Simulation summary

Compound	Symmetry	Theory	Remark	ΔE relative to Pnma [meV atom⁻¹]
PtSi	P63mc	DFT-PBEsol	doubtful: it includes the strain energy of another functional's geometry	382.0